Computed values

* Ir$_{4}$CoLa$_{2}$As$_{3}$ (P$\bar{4}$m2), Ir-193 Mossbauer data: DFT-r2SCAN mean isomer shift against Ir metal -0.41 mm/s
* Ir$_{4}$RhW (Cmmm), Ir-193 Mossbauer data: DFT-r2SCAN mean isomer shift against Ir metal 0.34 mm/s
* Zn$_{2}$Ir$_{3}$MgY$_{3}$ (Amm2), Ir-193 Mossbauer data: DFT-r2SCAN mean isomer shift against Ir metal 1.89 mm/s
* Ga$_{4}$Ir$_{2}$ZrSc (Amm2), Ir-193 Mossbauer data: DFT-r2SCAN mean isomer shift against Ir metal 0.46 mm/s
* LaIr2GeP (P4/nmm), 193Ir Mössbauer spectrum: DFT-r2SCAN mean isomer shift against Ir metal -0.18 mm/s
* Al$_{2}$Ir (Cmcm), Ir-193 Mossbauer data: DFT-r2SCAN mean isomer shift against Ir metal 0.62 mm/s
* BiIr2SbTi2 (Pm), Mössbauer hyperfine parameters of 193Ir: DFT-r2SCAN mean isomer shift against Ir metal 0.48 mm/s
* Mg6Ir5In (Cmmm), 193Ir Mössbauer spectrum: DFT-r2SCAN mean isomer shift against Ir metal -0.24 mm/s
* Ir$_{3}$La$_{3}$Si$_{2}$ (Pnma), Ir-193 Mossbauer data: DFT-r2SCAN mean isomer shift against Ir metal 1.31 mm/s
* ordered Hf$_{0.5}$Zr$_{0.5}$Ir$_{3}$ (P4/mmm), Ir-193 Mossbauer data: DFT-r2SCAN mean isomer shift against Ir metal 0.57 mm/s
* Ir$_{3}$CaBa$_{2}$O$_{12}$ (C2/m), Ir-193 Mossbauer data: DFT-r2SCAN mean isomer shift against Ir metal 0.81 mm/s
* Ir$_{3}$Ni$_{7}$Si$_{4}$ (C2/m), Ir-193 Mossbauer data: DFT-r2SCAN mean isomer shift against Ir metal -0.62 mm/s